Simulation summary

crystal	case	theory	remark	harmonic vibrational frequency [cm⁻¹]	ν̃_harm with H replaced by ²H [cm⁻¹]
alpha-cristobalite SiO₂ (101) surface carrying 4.9 × 10¹⁴ single silanols/cm²	band of the Si-O stretch of OH bonded to Hf and Si (one mode per cell) at the reacting site after the step O-HfI3* + H2S → O-HfI2(SH)* + HI (earlier: HfI4 binds at O-H and loses I as HI), computational cell 1.6 nm² in area	r²SCAN+rVV10	such values missed their lab check in r2SCAN+rVV10; the product may have lower forms	812	791